Calculations on the band of the symmetric C-H stretch of CH3 bonded to Si (3 modes per cell) at the reacting site before the step O-SiMe3* + AlMe3 → O-AlMe2* + SiMe4 (earlier: SiMe3(NMe2) binds at O-H and loses NMe2 as HNMe2) on (101) surface of α-cristobalite SiO₂ with 4.9 Q³ silanols/nm² (1.6 nm² surface cell) with DFT-PBEsol (remark: not checked against measurements) yield an IR intensity per cell with the field normal to the surface of 1.6 km/mol.

Calculations on the band of the Si-H stretch of SiH bonded to three Si (mixed with the antisymmetric Ge-H stretch of GeH3 bonded to Si; one mode per cell) at the reacting site after the step GeH4(g) → GeH3* + H* (at an adatom and the nearest rest atom (bare Si and bare Si)) on clean Si(111)-(2×2) adatom surface (1.5 nm² surface cell) with DFT-PBEsol (remark: not checked against measurements; the product may have lower forms; rough, from few k-points) yield an IR intensity per cell summed over both in-plane directions of 1.2 km/mol.

Calculations on the band of the N-H stretch of NH bonded to Hf and Si (one mode per cell) at the reacting site after the step N-H* + HfCl4 → N-HfCl3* + HCl on a-Si₃N₄ surface (4.3 NH₂ nm⁻², 4.3 NH nm⁻²) (1.2 nm² surface cell) with DFT-PBEsol (remark: not checked against measurements; one small patch, and a learned potential made the glass; the product may have lower forms; rough, from few k-points) yield an IR intensity per cell summed over both in-plane directions of 78 km/mol.

Calculations on the band of the rock of CH3 bonded to N (the lower in wavenumber of 2 such; one mode per cell) at the reacting site after the step NMe2* → MeN=CH2* + H* (earlier: NMe2 is adsorbed alone) on bare Ru(0001) surface (1.0 nm² surface cell) with rev-vdW-DF2 (remark: not checked against measurements; the product may have lower forms) yield an IR intensity per cell with the field normal to the surface of 0.0 km/mol.

Calculations on the band of the symmetric Hf-O stretch of OH bonded to two Hf (mixed with the symmetric Hf-O stretch of O bonded to two Hf; 3 modes per cell) at the reacting site before the step (O)2HfCl2* + H2O → (O)2HfCl(OH)* + HCl (earlier: HfCl4 binds at O-H and loses Cl as HCl, then the grafted group loses Cl as HCl to another O-H) on hydroxylated (1̄11) surface of monoclinic HfO₂ with 2.3 terminal OH/nm² and 2.3 bridging OH/nm² (1.3 nm² surface cell) with rev-vdW-DF2 (remark: not checked against measurements; less sure, as it couples to atoms that were held) yield an IR intensity per cell with the field normal to the surface of 30 km/mol.

With DFT-PBEsol, we obtain for the band of the O-H stretch of weakly hydrogen-bonded OH bonded to Ga (one mode per cell) at the reacting site before the step O-H* + WF6 → O-WF5* + HF on a-InGaZnO₄ surface at a coverage of 6.9 OH/nm² (1.2 nm² surface cell) (remark: not checked against measurements; one small patch, and a learned potential made the glass) an IR intensity per cell with the field normal to the surface of 0.0 km/mol.

With DFT-PBEsol, we obtain for the band of the antisymmetric Pt-C stretch of CH bonded to two C and Pt (mixed with the skeletal bend at CH bonded to two C and Pt; one mode per cell) at the reacting site after the step Pt(MeCp)Me3 → C9H15Pt* + H* (Pt(MeCp)Me3 dissociates at a C-H bond of the ring's methyl) on Ir(111)-(2×2)-O (fcc hollow, 1/4 ML) (1.0 nm² surface cell) (remark: not checked against measurements; the product may have lower forms) an IR intensity per cell with the field normal to the surface of 0.0 km/mol.

With rev-vdW-DF2, we obtain for the band of the C-H stretch of CH3 bonded to C (the higher in wavenumber of 2 such; 2 modes per cell) at the reacting site after the step SiH3(NiPr2) → SiH3* + NiPr2* on bare Mo(110) (1.1 nm² cell) (remark: not checked against measurements; the product may have lower forms) an IR intensity per cell with the field normal to the surface of 17 km/mol.